crystal & space group & method & remark & total-energy difference E − E_R3m [meV atom⁻¹] \\
\hline
zinc-blende GeC & F-43m, cubic & GFN1-xTB (tight binding) & - & -2.78 \\
chalcopyrite GaAlAs$_2$ & - & DFT-r2SCAN & - & 0.48 \\
Ta$_2$GaC & R-3m, rhombohedral & HSE03+SOC & doubtful: it includes the strain energy of another functional's geometry & 105.2 \\
GaS & R-3m & RPA@r2SCAN & - & 4.43 \\
Mg$_2$STe & I-42d, tetragonal & DFT-r2SCAN & - & -42.39 \\
SrCO3 & C2/m & optB88-vdW & doubtful: it includes the strain energy of another functional's geometry & 15.32 \\
GeTe & R-3m & optB88-vdW & doubtful: it includes the strain energy of another functional's geometry & 26.86 \\
MgZnS$_2$ & I-42d, tetragonal & LAK & doubtful: it includes the strain energy of another functional's geometry & -2.96 \\
BS & Fm-3m, cubic & RPA@r2SCAN & - & 1317 \\
SnHfO$_3$ & Pm-3m, cubic & rSCAN & - & 167.8 \\